Calculated properties

DFT (PBEsol) predicts that a cluster of 4 Pt atoms on adsorbate-free tetragonal W₂N(001) isostructural with β-Mo₂N (remark: the surface is metastable, as it has a lower form; the same calculation in r2SCAN+rVV10 missed its lab check; reactions weren't searched for, so a lower one may exist) has an energy of a surface-bond-breaking form relative to the ground-state intact form of -0.84 eV. ωB97X-D3(BJ) predicts that gaseous WCl5(NHMe)⁺ (doublet, cation of: pentachloro(methylamido)tungsten) (remark: the ion is at best metastable) has a largest Cl–W–N bond angle of 179 degrees. r2SCAN meta-GGA gives cleavage on the (110) plane of GaP (space group F-43m) (cut between atomic planes 1.93 Å apart, with Ga and P outermost on both sides) a decohesion energy without relaxation at a separation of 0.15 Å beyond the equilibrium interplanar spacing of 0.084 J m-2, a decohesion energy without relaxation at a separation of 0.3 Å beyond the equilibrium interplanar spacing of 0.284 J m-2, a decohesion energy without relaxation at a separation of 0.45 Å beyond the equilibrium interplanar spacing of 0.549 J m-2, a decohesion energy without relaxation at a separation of 0.6 Å beyond the equilibrium interplanar spacing of 0.842 J m-2, a decohesion energy without relaxation at a separation of 0.8 Å beyond the equilibrium interplanar spacing of 1.235 J m-2 and a decohesion energy without relaxation at a separation of 1.05 Å beyond the equilibrium interplanar spacing of 1.679 J m-2. RPBE//rev-vdW-DF2 predicts that scission of PF₃* into PF₂* and F* on the (100) face of the δ phase of Ni₂Si terminated by Ni (axes b < a < c) (remark: not checked against measurements) has an energy change of the surface reaction, each species adsorbed on its own of 0.06 eV. BEEF-vdW on rescaled rev-vdW-DF2 geometries predicts that the Ta_Cu defect 1.0 Å beneath the Al-terminated (001) surface of θ-CuAl₂ (remark: the same calculation in rev-vdW-DF2 missed its lab check on pure metals; reference state: a whole plane shifted sideways, so it may depend on the slab's size) has a segregation energy relative to the equivalent site 3.5 Å below the surface (negative if this site is favored) of -0.63 eV. r2SCAN ΔSCF gives the metal atom (of those within 4 Å) whose 1s level changes most at interstitial H (charge +1) in amorphous oxide of Ga and Zn in the atomic ratio 1:2 (remark: not checked against measurements; a learned potential made the glass; without the cell's charged background, about 0.2 eV higher per unit of positive charge; most sites include a lasting rearrangement of the glass) a Ga 2p BE shift vs. the defect-free film's Ga mean (average of 5 Ga sites) of 0.12 eV, a minimum Ga 2p core-level binding-energy shift over 5 Ga sites (relative to the Ga mean in the defect-free film) of -0.13 eV and a shift in Ga 2p core-electron binding energy (ΔCEBE) from the Ga average of the film without defects, maximum of 5 gallium sites of 0.42 eV. transition-state theory on RPBE//r2SCAN+rVV10 predicts that the reaction O-H* + O-HfBr3* → (O)2HfBr2* + HBr (later ligand exchange; following O-H* + HfBr4 → O-HfBr3* + HBr; the grafted Hf is bonded to two O and one OH of the surface) on hydroxylated m-HfO₂(1̄11) (2.3 terminal OH nm⁻², 2.3 bridging OH nm⁻²) (1.31 nm² simulation cell) (remark: r2SCAN+rVV10 missed its lab check on barriers; a lower path may exist; other bonds change too; the products lie above the transition state; the saddle may be that of another motion) has a lg(k/s⁻¹) at 100 °C of -5.8, a lg(k/s⁻¹) at 200 °C of -1.7, a lg(k/s⁻¹) at 300 °C of 0.9 and a lg(k/s⁻¹) at 400 °C of 2.8. HSE06 on r2SCAN geometries predicts that Si3Ge (P-4m2) with In on 12.5% of the Ge sites (1.5×10²¹ cm⁻³) (ordered alloy, periodic array of neutral dopants, at the undoped r2SCAN lattice, no spin-orbit coupling) (remark: not checked against measurements) has a shift of the valence band maximum on doping, referenced to the host atomic cores of 0.301 eV, a fraction of spectral weight preserved at the valence band edge of 86 %, a fraction of the valence band edge state on indium of 9.8 %, a doping-induced conduction band edge shift (aligned at the host cores) of 0.091 eV, a retained spectral weight at the conduction band minimum (CBM) of 96 % and an In-projected weight of the conduction-band edge of 5.7 %.